## first transition state in the aqueous cleavage of the Sn-N bond of SnF3-NHSn(OH)3 (a cluster model of the oxidised surface of a nitride of Sn) by HF2⁻, 3 further explicit waters, etchant at 1 mol/L, a path on which the metal first binds the new group; at this point: Sn-F forms and H transfer
B3LYP-D4/C-PCM results
Sn-N bond distance (bond to the leaving group): 2.114 Å
absolute value of the imaginary frequency: 69 1/cm
internuclear distance of the nascent Sn–F bond: 3.065 Å
angle between the incoming and leaving groups at the reaction center: 75 deg

## intermediate in the aqueous cleavage of the Sn-N bond of SnF$_3$-NHSn(OH)$_3$ (a cluster model of the oxidised surface of a nitride of Sn) by HCl, 3 further explicit waters, etchant at 1 mol/L, its parts already together, a path on which the metal first binds the new group; at this point: with the bond whole and a new group other than water on the metal
B3LYP-D4/C-PCM results
Sn-N bond distance (bond to the leaving group): 2.173 Å